First-principles data

crystal & symmetry & system & method & remark & result \\
\hline
rutile GeO2 & P42/mnm & Cr on Ge's site, net spin 1 μB at charge +1 and 2 μB at charge 0 & r²SCAN & one charge would lose its carrier to a band; such values missed their lab check & ħω_eff, charge state q = +1, along the +1/0 configuration coordinate 64 meV; E_rel (q = 0, from the q = +1 geometry) 0.69 eV; S_HR in charge state 0, from the geometry of charge state +1 9.0; ħω_eff, charge state q = 0, along the +1/0 configuration coordinate 67 meV; luminescence band width at 0 K for capture of an electron by the defect with charge +1 0.55 eV \\
amorphous In-Ga-Zn oxide (In:Ga:Zn = 2:3:1) & - & In atom (bonded to 6 O; to 5 O without the defect; 2.89 Å from the defect) at interstitial H (charge -1; as a hydroxyl; nearest metals Ga at 2.3 Å, In at 2.8 Å, In at 2.8 Å, In at 2.9 Å and Ga at 2.9 Å) & r²SCAN & such values missed their lab check, which had only other elements; a learned potential made the glass; metals trap two of the electrons, and in HSE06 such forms are almost never as stable as charge +1; includes a lasting rearrangement of the glass & ¹¹⁵In nuclear quadrupole coupling constant (C_Q) 279 MHz; quadrupolar asymmetry parameter η_Q 0.74 \\
C diffusion along the coincidence interface of Cu(111) with β-Si₃N₄(0001) & - & coincidence-site match of 9:1 surface cells, θ = 0°, Si₃N₄ strain -0.3%, -0.3% & RPBE & the same calculation in r2SCAN missed its lab check; an idealized interface & Arrhenius activation energy for diffusion along [1̄01], including any point-defect formation term 1.52 eV; Arrhenius activation energy for diffusion along [12̄1], including any point-defect formation term 1.52 eV; minimum activation energy over directions, referenced to bulk diffusion 0.46 eV; difference between grain-boundary and bulk activation energies plus segregation energy (lowest-barrier direction) -0.53 eV \\
the first transition state in the aqueous oxidation of the Si-Si bond of Si(OH)F-Si on an edge of a ten-atom cage cut from silicon and capped with H, as on a (100) face (a cluster model of silicon) by H2SO5 & - & 3 further explicit waters, etchant at 1 mol/L, its parts already together, multistep oxidation; at this point: Si-O forms and H transfer & B3LYP-D4/C-PCM & - & Si–Si distance to the leaving group 2.365 Å; imaginary frequency magnitude 561 cm-1; silicon–oxygen separation along the forming bond 2.028 Å; angle between the forming bond and the leaving-group bond 85 degrees \\
zinc-blende ZnS & F-43m & vanadium (V, which isn't a vacancy) on Zn's site & r²SCAN & - & nearest-neighbour V–S distance, charge state +1 2.34 Å; V displacement from the ideal lattice site, charge state +1 0.04 Å; nearest-neighbour V–S distance, charge state 0 2.41 Å; V displacement from the ideal lattice site, charge state 0 0.12 Å \\
amorphous-phase InGaZnO₄ & - & Zn atom (bonded to 4 O; 3.81 Å from the defect) at an O vacancy with one H 2.6 Å away (charge -1; as H on metal; the missing O was bonded to 1 In, 1 Ga and 1 Zn; the metals nearest to the vacant site are In at 1.5 Å, Ga at 1.6 Å, Ga at 2.6 Å, Ga at 3.5 Å and Ga at 3.6 Å) & LAK on r2SCAN geometries & such values missed their lab check; a learned potential made the glass; the structure isn't a minimum in HSE06; metals trap two of the electrons, and in HSE06 such forms are almost never as stable as charge +1 & ⁶⁷Zn NMR quadrupolar coupling parameter C_Q -28.0 MHz \\
HF₂⁻-induced Si–Si cleavage of SiF₃-SiH₂F in water (cluster model for Si) & - & 3 extra explicit H2O, [etchant] = 1 M, associative pathway & ωB97M-V/SMD//B3LYP-D4 & this method missed its lab check & electronic energy ΔE of the prereaction complex referenced to the free reactants -34.3 kJ/mol; electronic energy ΔE of transition state 1 (hydrogen transfer and Si–O bond formation) referenced to the free reactants -28.7 kJ/mol; ΔE_el (separated reactants → INT1 adduct) -71.5 kJ/mol; electronic energy of the second transition state relative to the separated reactants (Si-F forms, Si-O breaks and 3 H transfers) -38.6 kJ/mol; relative electronic energy of the second intermediate (adduct, separated reactants set to zero) -98.7 kJ/mol; third-transition-state electronic energy relative to separated reactants, Si-F bond making with H transfer -82.6 kJ/mol \\
h-BN & - & Si_B-Mg_B complex, at the measured lattice, charge +1, spin 1/2, about C1 symmetry, nucleus: N with 3 B at 1.44 to 1.45 Å, 2.39 Å from the atom with the most spin & HSE & - & atomic p spin population ρ_p (PAW sphere) 0.032 electrons \\
Zn_1 on Al(100) & - & - & r2SCAN+rVV10 & - & energy change when the adatom swaps with a surface atom 0.333 eV \\
amorphous In-Zn-O with In:Zn = 5:1 & - & O atom (bonded to 2 In and 2 Zn; 2.95 Å from the defect) at an O vacancy (charge +2; the missing O was bonded to 2 In and 1 Zn; nearest metals Zn at 2.3 Å, In at 2.3 Å, In at 2.5 Å, Zn at 3.0 Å and Zn at 3.1 Å) & LAK on r2SCAN geometries & such values missed their lab check; a learned potential made the glass & ¹⁷O NMR quadrupolar coupling parameter C_Q 1.51 MHz \\
aqueous oxidation of the Si-Sb bond of Si(OH)3-SbH2 (a cluster model of antimony-doped silicon) by H2O2 & - & with 3 extra water molecules treated explicitly, 1 mol L⁻¹ etchant, oxidation via a multistep mechanism & ωB97M-V/C-PCM//B3LYP-D4 & this method missed its lab check & Gibbs free energy barrier at 25 °C (largest rise from the reactants or any preceding minimum) 97.8 kJ/mol; log10 k (Eyring, per bond, k in s⁻¹, 25 °C, 1 M etchant) -4.3 \\
cleavage of the Si-N bond in Si(OH)₃-NHSiH₃ (a Si3N4 model cluster) by aqueous F⁻ & - & 4 extra explicit H2O, [etchant] = 1 M, associative pathway & ωB97M-V/SMD//B3LYP-D4 & this method missed its lab check; in ωB97M-V/SMD it lies below a neighboring minimum, so is no barrier from that side & Gibbs free energy of TS3 (H transfer) relative to the separated reactants at 25 °C 47.5 kJ/mol; relative Gibbs energy of TS4 (Si-N bond breaking, 25 °C, separated reactants set to zero) 28.9 kJ/mol \\